{"formula": "BaSb2B2O7", "sg": "R32", "case": "Be substituting for B, optimal growth conditions for forming the defect", "xc": "r²SCAN with HSE06 band edges", "remark": "further charges may be stable", "defect formation energy of the 0 charge state for E_F at the valence band edge [eV]": 2.03, "defect formation energy of the -1 charge state for E_F at the valence band edge [eV]": 2.81}
{"formula": "UTl3Sb3S8", "sg": "R-3m", "case": "neutral vacant Tl site, under thallium-rich conditions", "xc": "r²SCAN+rVV10", "remark": "Another defect let the crystal relax to a form that is 4 meV per atom lower, so the crystal is unstable at 0 K", "unrelaxed defect formation energy [eV]": 1.10, "change in total magnetic moment [μ_B]": 1}
{"formula": "Ba3V2O18P4", "sg": "P-1", "case": "F substituting for O, atomic position 2i: 0.27, 0.69, 0.98", "xc": "HSE06 hybrid DFT", "remark": "further charges may be stable", "donor level (+/0) above E_v [eV]": 2.09, "donor level (+/0) below E_c [eV]": 1.13}
{"formula": "KBi2CuS4", "sg": "Cmc21", "case": "Mg on Cu's site", "xc": "r²SCAN with HSE06 band edges", "donor level (+/0) above E_v [eV]": 1.50, "donor level (+/0) below E_c [eV]": 0.00}
{"formula": "MoErO4Cl", "sg": "C2/m", "case": "Cl-on-O antisite defect, 8j, frac. coords. 0.2 0.31 0.15", "xc": "r²SCAN with HSE06 band edges", "0–0 transition energy for hole capture starting from charge state 0 [eV]": 2.36, "relaxation energy E_rel (hole capture, initial charge 0) [eV]": 0.97, "average phonon energy ⟨ħω⟩ for hole trapping at a defect of charge 0 [meV]": 68, "Huang–Rhys factor S (lower bound, hole capture, q = 0)": 14.3, "crossing-point barrier for nonradiative multiphonon hole capture by the center in charge state 0 [eV]": 0.50, "PL peak position for radiative hole capture by the 0 charge state [eV]": 1.39}
{"formula": "NiSi", "sg": "Pnma", "case": "Cr migration by the vacancy mechanism, orthorhombic, on Ni's site, paired with a vacancy of Ni", "xc": "r2SCAN meta-GGA", "migration energy along [0 1 0] [eV]": 2.40, "maximum E_saddle among steps that move the dopant [eV]": 1.79, "upper limit of the migration energy for three-dimensional diffusion [eV]": 2.51}
{"formula": "InAl7N8", "sg": "Cm", "case": "Mg on In's site", "xc": "HSE06 hybrid DFT", "remark": "further charges may be stable", "acceptor level (0/-) above E_v [eV]": 0.63, "acceptor level (0/-) below E_c [eV]": 3.92}
{"formula": "GaBi3S6", "sg": "Cmc2_1", "case": "N substituting for S, 8b (0.16, 0.24, 0.78)", "xc": "r²SCAN+rVV10 with HSE06 band edges", "number of singly occupied orbitals in the +3 charge state": 0.00, "number of singly occupied orbitals in the +2 charge state": 1, "number of singly occupied orbitals in the +1 charge state": 0.00, "number of singly occupied orbitals in the -1 charge state": 0.00}
{"formula": "Zn13Fe", "sg": "C2/m", "case": "(110) slab, terminated by Zn over 2 Zn", "xc": "r2SCAN meta-GGA", "vacuum work function [eV]": 4.47}
{"formula": "Cr3Nb3N", "sg": "Fd-3m", "case": "dilute Cu solute", "xc": "r2SCAN meta-GGA", "remark": "it replaces Cr; with a chemical potential of 0.0 eV for the replaced atom", "E_sol relative to the pure solute element [eV]": 0.12}
{"formula": "AlMn3C", "sg": "Pm-3m", "case": "(110) slab, terminated by a half layer of Mn over MnAlC", "xc": "r2SCAN meta-GGA", "half the trace of the surface stress tensor (tensile positive) [N/m]": 1.5}
{"formula": "C14 Laves phase Fe2Ti", "case": "(10-11) slab, terminated by Ti over 2 Fe", "xc": "r2SCAN meta-GGA", "vacuum work function [eV]": 4.02}
{"formula": "ZrO2", "case": "V migration by the interstitial mechanism, monoclinic, charge +5", "xc": "RPA+ on r²SCAN's orbitals", "remark": "this method missed its lab check", "migration energy along the [1 0 1] direction [eV]": 2.18}
{"formula": "zinc-blende GaAs", "sg": "F-43m", "case": "As on Ga's site next to As on Ga's site", "xc": "r2SCAN meta-GGA", "remark": "the host may rearrange around As_Ga–As_Ga(0)", "transition level (2+/0) above E_v [eV]": 0.50}
{"formula": "La4Si2O7S3", "sg": "I4_1/amd", "case": "vacant O site, Wyckoff site 16h, x = 0, y = 0.03, z = 0.17", "xc": "r²SCAN with HSE06 band edges", "remark": "further charges may be stable", "transition level (2+/0) above E_v [eV]": 1.91, "transition level (2+/0) below E_c [eV]": 1.84}
{"formula": "scheelite-type calcium molybdenum oxide", "sg": "I4_1/a", "case": "(101) slab, terminated by O over O, Mo and O", "xc": "r2SCAN meta-GGA", "computed surface band gap [eV]": 3.21}
{"formula": "AlCs3Te3", "sg": "P2_1/c", "case": "(10-1) slab, terminated by Te over Cs, Cs, Cs and Al", "xc": "r²SCAN+rVV10", "Δz of surface Te (positive away from the slab center) [Å]": -0.02}
{"formula": "EuAg5", "sg": "P6/mmm", "case": "(10-11) surface, ending in half a plane of Ag over Ag and Ag and, on the other side, ending in half a plane of Ag over EuAg2", "xc": "r2SCAN meta-GGA", "average surface energy of the two slab faces [J/m²]": 0.91, "tensile surface stress averaged over both faces and all in-plane directions [N/m]": 0.6}
{"formula": "Sn2CdMgAs4", "sg": "I-4", "case": "Al substituting for Mg, optimal growth conditions for forming the defect", "xc": "r²SCAN+rVV10 with HSE06 band edges", "remark": "further charges may be stable", "defect formation energy of the +1 charge state for E_F at the valence band edge [eV]": -0.39, "defect formation energy of the 0 charge state for E_F at the valence band edge [eV]": 0.44}
{"formula": "Cd0.743Zn0.257Te", "sg": "F-43m", "case": "random alloy", "xc": "r²SCAN+rVV10", "mean atomic volume [Å³ per atom]": 32.8}
{"formula": "AlCo4Mn3", "sg": "I4/mmm", "case": "(114) slab, terminated by AlCo4Mn3 over AlCo4Mn3", "xc": "r2SCAN meta-GGA", "half the trace of the surface stress tensor (tensile positive) [N/m]": -1.0}
{"formula": "Ga0.923B0.077P", "sg": "F-43m", "case": "random alloy", "xc": "r2SCAN meta-GGA", "⟨d_NN(Ga–P)⟩ [Å]": 2.36, "⟨d_NN(B–P)⟩ [Å]": 2.06}
{"formula": "AgInS2 (AIS)", "sg": "R-3m", "case": "(10-11) slab, terminated by a half layer of Ag over S, from the bulk band edges", "xc": "HSE06 hybrid DFT", "valence band maximum below the vacuum level [eV]": 6.08}
{"formula": "LiBa3N", "sg": "P63/mmc", "case": "(11-20) surface, ending in Ba over LiBaN", "xc": "r²SCAN+rVV10", "Δz of surface Ba (positive away from the slab center) [Å]": 0.05}
{"formula": "In2CdGeAs4", "sg": "I-42m", "case": "(101) slab, terminated by a half layer of Cd over As, from the bulk band edges", "xc": "r²SCAN+rVV10", "valence band maximum below the vacuum level [eV]": 4.85}
{"formula": "ZnPt3O6", "sg": "Cmmm", "case": "interstitial H", "xc": "r²SCAN with HSE06 band edges", "donor level (+/0) above E_v [eV]": 1.19, "donor level (+/0) below E_c [eV]": 0.04}
{"formula": "SrAg2Te2", "sg": "P-3m1", "case": "(10-11) surface, ending in Ag over Te, from the bulk band edges", "xc": "r²SCAN+rVV10", "electron affinity (EA) [eV]": 3.12}
{"formula": "MgSnN2 (magnesium tin nitride)", "sg": "Pna2_1", "case": "Mg-on-Sn antisite defect", "xc": "DD-RSH-CAM", "double acceptor level (-/2-) above E_v [eV]": 1.81, "double acceptor level (-/2-) below E_c [eV]": 0.90}
{"formula": "Cs3NiF7", "sg": "P4/mbm", "case": "(210) surface, ending in Cs over CsF (out of CsNiF), F and 2 F, from the bulk band edges", "xc": "r²SCAN+U", "valence band maximum below the vacuum level [eV]": 5.91}
{"formula": "V2O5H2", "sg": "C2/m", "case": "(001) slab, terminated by H over O, from the bulk band edges", "xc": "r²SCAN+U+rVV10", "electron affinity (EA) [eV]": 3.84}
{"formula": "Fe4NiCuO8", "sg": "C2/m", "case": "(100) slab, terminated by a half layer of Fe2O2 over O", "xc": "r²SCAN+U", "Δz of surface Fe (positive away from the slab center) [Å]": -0.61, "Δz of surface O (positive away from the slab center) [Å]": 0.14}
{"formula": "CaMgP2O7 (calcium magnesium diphosphate)", "sg": "P-1", "case": "N substituting for O, atomic position 2i: 0.22, 0.89, 0.02", "xc": "r²SCAN with HSE06 band edges", "ZPL of the conduction-band-to-defect transition (initial charge state 0) [eV]": 4.83, "Franck–Condon relaxation energy on electron trapping by the 0 charge state [eV]": 1.53, "⟨ħω⟩ (e⁻ capture, initial q = 0) [meV]": 93, "lower bound to the Huang-Rhys S factor for electron capture at a centre in charge state 0": 16.5, "classical barrier for electron capture by multiphonon emission at a center of charge 0 [eV]": 1.77, "PL band maximum ħω_max for radiative capture of a CBM electron in charge state 0 [eV]": 3.29}